- ordered In0.25Al0.75P (space group Cm), (010) slab, 3.9 Å film: PBEsol surface energy 0.71 J/m²
- Y2Cu6Al (space group P-3m1), (10-10) surface, 13.9 Å film: BLYP (remark: doubtful: it includes the strain energy of another functional's geometry) surface energy 1.12 J/m²
- Zr4ZnIn (space group C2/m), (110) surface, 14.5 Å film: r2SCAN surface energy 1.57 J/m²
- MgTaN2 (space group I41/amd), (101) surface, 7.7 Å film: PBEsol surface energy 2.41 J/m²